Simulation summary

| formula | system | method | remark | result |
|---|---|---|---|---|
| neutral In–N bond hydrolysis in In(OH)F(H2O)–NHIn(OH)2(H2O) (InN cluster model) in water | +3 explicit H2O, pure H2O, hydrolysis | PBE0-D3(BJ)/SMD//B3LYP-D4 | this method missed its lab check; the change with temperature is unreliable; the metal has fewer neighbors than in many solids, so may react far more easily than its film; the metal may hold too few waters; ωB97M-V's barriers on metals are below measured ones; forms with a further bridge, which can be much lower, were left out | log10 of the Eyring rate constant per bond (s⁻¹) in pure water at 80 °C 4.2; log10 of the Eyring rate constant per bond (s⁻¹) in pure water at 160 °C 5.6 |
| oxidative reaction of H2O2 with the Si–H bond of Si(SiH3)(SnH3)(OH)–H (a molecular model of SiGeSn) in aqueous medium | concerted oxidation with 3 additional explicit waters, etchant concentration 1 mol L⁻¹ | PBE0-D3(BJ)/SMD//B3LYP-D4 | this method missed its lab check; the change with temperature is unreliable; a lower path may exist | log10 of the reaction rate per bond in 1/s from the Eyring equation at 80 °C with 1 M etchant -7.1 |
| aqueous oxidation of the Si-Si bond of SiH-Si at a corner of a ten-atom cage cut from silicon and capped with H, as on a (111) face (a cluster model of silicon) by H2O2 with F⁻ | +3 explicit H2O, [preassociated etchant] = 1 M, stepwise oxidation | LC-ωPBE-D3(BJ)/SMD//B3LYP-D4 | this method missed its lab check; the change with temperature is unreliable | log10 of the pseudo-first-order Eyring rate constant per bond in s⁻¹ at 80 °C and 1 mol/L preassociated etchant -8.0 |
| the aqueous cleavage of the Si-Si bond of SiH(SiH3)2-SiH3 (a cluster model of silicon) by F⁻ | 3 further explicit waters, etchant at 1 mol/L, associative path | ωB97M-V/C-PCM//B3LYP-D4 | this method missed its lab check; the change with temperature is unreliable | log10 of the reaction rate per bond in 1/s from the Eyring equation at 80 °C with 1 M etchant -3.9 |
| HO2⁻ oxidation of the Si-Si bond in SiH3-SiH3, a cluster model of silicon, in water | etchant conc. 1 M, multistep oxidation, 0 extra explicit H2O | PBE0-D3(BJ)/SMD//B3LYP-D4 | this method missed its lab check; the change with temperature is unreliable; with so few waters the barrier may be far off | log10 of the reaction rate per bond in 1/s from the Eyring equation at 80 °C with 1 M etchant 7.3 |
| aqueous cleavage of the Si-O bond of Si(OH)3-OSO2OH (a cluster model of SiO2 in sulfuric acid) by water (helped by NH3) | 3 additional explicit water molecules, 1 M etchant, associative mechanism | r²SCAN-D4/SMD//B3LYP-D4 | this method missed its lab check; the change with temperature is unreliable | log10 of the reaction rate per bond in 1/s from the Eyring equation at 80 °C with 1 M etchant 7.9 |
| aqueous Si-N acid hydrolysis of Si(NH2)3-NH2 (SiN cluster model) with H3O⁺ | 6 additional explicit water molecules, 1 M etchant, associative mechanism | PBE0-D3(BJ)/SMD//B3LYP-D4 | this method missed its lab check; the change with temperature is unreliable; ωB97M-V's Si-N barriers are far below those from measured etch rates | log10 of the reaction rate per bond in 1/s from the Eyring equation at 80 °C with 1 M etchant 7.2; log10 of the reaction rate per bond in 1/s from the Eyring equation at 160 °C with 1 M etchant 8.7 |
| oxidation of the Ge–Ge bond in the Ge model cluster GeH2(GeH3)-GeH3 by aqueous H2O2 | concerted oxidation with 3 additional explicit waters, etchant concentration 1 mol L⁻¹ | r²SCAN-D4/SMD//B3LYP-D4 | this method missed its lab check; the change with temperature is unreliable; another saddle is lower in this method; ωB97M-V's barriers for Ge and SiGe are far above those from measured etch rates | log10 of the reaction rate per bond in 1/s from the Eyring equation at 80 °C with 1 M etchant -9.3 |
| Si-O bond breaking in Si(C2H5)(CH3)2-OSiH3 by water attack aided by H3PO4 in water, as a cluster model of a silylated oxide or low-k film | 3 extra explicit H2O, [etchant] = 1 M, direct route, no adduct | ωB97M-V/C-PCM//B3LYP-D4 | this method missed its lab check; the change with temperature is unreliable | log10 of the reaction rate per bond in 1/s from the Eyring equation at 80 °C with 1 M etchant -5.2; log10 of the reaction rate per bond in 1/s from the Eyring equation at 160 °C with 1 M etchant -3.7 |
| the aqueous cleavage of the Si-Ge bond of Si(OH)F2-GeH3 (a cluster model of SiGe) by OH⁻ | 3 further explicit waters, etchant at 1 mol/L, associative path | PBE0-D3(BJ)/SMD//B3LYP-D4 | this method missed its lab check; the change with temperature is unreliable; ωB97M-V's barriers for Ge and SiGe are far above those from measured etch rates | log10 of the reaction rate per bond in 1/s from the Eyring equation at 80 °C with 1 M etchant 5.6 |
| aqueous-phase Si-Si bond-breaking reaction of HF with Si(OH)3-Si(GeH3)3 (a model compound for SiGe) | 3 additional explicit water molecules, 1 M etchant, associative mechanism | ωB97M-V/C-PCM//B3LYP-D4 | this method missed its lab check; the change with temperature is unreliable | log10 of the reaction rate per bond in 1/s from the Eyring equation at 80 °C with 1 M etchant 1.2 |
| the aqueous cleavage of the Ge-O bond of Ge(OH)3-OSiH3 (a cluster model of SiGe's oxide) by F⁻ | 1 further explicit water, etchant at 1 mol/L, associative path | DLPNO-CCSD(T)/CBS//B3LYP-D4 plus ωB97M-V/SMD solvation | this method missed its lab check; the change with temperature is unreliable; with so few waters the barrier may be far off | log10 of the reaction rate per bond in 1/s from the Eyring equation at 80 °C with 1 M etchant 4.9 |
| the aqueous cleavage of the W-O bond of WO2(OH)-OWO2OH (a cluster model of WO3) by NH2OH (by its O) | 3 further explicit waters, etchant at 1 mol/L, a path on which the metal first binds the new group | r²SCAN-D4/SMD//B3LYP-D4 | this method missed its lab check; the change with temperature is unreliable; the metal has fewer neighbors than in many solids, so may react far more easily than its film; the metal may hold too few waters; ωB97M-V's barriers on metals are below measured ones; forms with a further bridge, which can be much lower, were left out | log10 of the reaction rate per bond in 1/s from the Eyring equation at 80 °C with 1 M etchant 6.9 |
| Si-O hydrolysis step in acidic wet etching of SiO2 (modeled by the Si(OSiH3)F2-OSiH3 cluster) with aqueous H3O⁺ | 1 M etchant, no further explicit water, associative path | PBE0-D3(BJ)/SMD//B3LYP-D4 | this method missed its lab check; the change with temperature is unreliable; with so few waters the barrier may be far off | log10 of the reaction rate per bond in 1/s from the Eyring equation at 80 °C with 1 M etchant -3.8; log10 of the reaction rate per bond in 1/s from the Eyring equation at 160 °C with 1 M etchant -1.9 |
| Si–Ge bond oxidation by aqueous H2O2/HF in the SiH2(OH)-GeH3 cluster model of SiGe | +3 explicit H2O, [preassociated etchant] = 1 M, stepwise oxidation | ωB97M-V/C-PCM//B3LYP-D4 | this method missed its lab check; the change with temperature is unreliable; ωB97M-V's barriers for Ge and SiGe are far above those from measured etch rates | log10 of the pseudo-first-order Eyring rate constant per bond in s⁻¹ at 80 °C and 1 mol/L preassociated etchant -2.0 |
| the aqueous cleavage of the Si-N bond of SiF3-N(SiH3)2 (a cluster model of silicon nitride) by F⁻ | 1 further explicit water, etchant at 1 mol/L, associative path | r²SCAN-D4/SMD//B3LYP-D4 | this method missed its lab check; the change with temperature is unreliable; with so few waters the barrier may be far off; ωB97M-V's Si-N barriers are far below those from measured etch rates | log10 of the reaction rate per bond in 1/s from the Eyring equation at 80 °C with 1 M etchant 3.4 |